First-principles data

According to harmonic transition-state theory on r2SCAN+rVV10//rev-vdW-DF2, the reaction HCOOH* → HCO* + OH* on Ru(10-15) precovered with 2.2 tmm per nm² (1.35 nm² cell, tmm: trimethylenemethane) (remark: the same calculation in rev-vdW-DF2 missed its lab check on clean surfaces' barriers; the layer has a lower arrangement that the search missed; counts from the reactant's rearranged layer; the search may have missed a lower arrangement of the layer; any barrier to entering the layer is left out) has a log10 of the reaction probability per collision from the gas (300 °C, if the layer doesn't block it) of 0.0.
At the harmonic transition-state theory on RPBE//rev-vdW-DF2 level, the dissociation of adsorbed IrF$_6$ into adsorbed IrF$_5$ and F on Si-precovered Ir(211) (3.7 Si atoms per nm²) (1.09 nm² surface supercell) (remark: may be too fast, as any rise to the separated fragments isn't counted; further bonds break past the saddle) shows a log10 of the reaction probability per collision from the gas (300 °C) of 0.0.
According to harmonic transition-state theory on RPBE//rev-vdW-DF2, RhH(CO)$_4$(ads) → Rh(CO)$_4$(ads) + H(ads) on Rh(111) at a CO precoverage of 7.9 nm⁻² (1.01 nm² surface supercell) (remark: only an estimate, as no saddle converged; may be too fast, as any rise to the separated fragments isn't counted) has a log10 of the reaction probability per collision from the gas (300 °C, if the layer doesn't block it) of -8.0.
According to harmonic transition-state theory on rev-vdW-DF2, H$_2$O(ads) → OH(ads) + H(ads) on Mo(321) at a (CH$_3$)$_3$CN precoverage of 3.0 nm⁻² (1.67 nm² surface supercell) (remark: this method missed its lab check on clean surfaces' barriers; the layer has a lower arrangement that the search missed; counts from the reactant's rearranged layer; the top may be too high, as its layer is in a higher form than the reactant's; the search may have missed a lower arrangement of the layer; any barrier to entering the layer is left out) has a log10 of the reaction probability per collision from the gas (300 °C, if the layer doesn't block it) of 0.0.